First-principles data

We ran PBEsol on In6LaLi [P4/mmm] (+2% uniaxial strain along [110]) (remark: doubtful: the k-mesh, or the interpolation on it, may be too coarse) and found that its energy relative to the unstrained cell is 0.707 meV/atom and its uniaxial stress, positive in tension is 0.772 GPa.
We ran r2SCAN+D3(BJ)-ATM on ordered Zr0.25Ti0.75O2 [Cm] and found that its volume is 12.6 Å³ per atom.
When rock salt PbTe (+0.5% biaxial strain in the (001) plane) is calculated with PBEsol, the density is 8.233 g/cm³, the mean distance to the nearest neighbour is 3.221 Å, the shortest distance from Te to its first shell of neighbours is 3.221 Å, the longest distance from Te to its first shell of neighbours is 3.238 Å and the strain normal to the (001) plane is -0.038 %. Experimentally, unstrained PbTe (Fm-3m) has a density of 8.2379 g/cm³ (single crystal, 303.2 K).
When Ge2STe [Cm] (+2% biaxial strain in the (001) plane) is calculated with PBEsol, the volume is 23.2 Å³ per atom.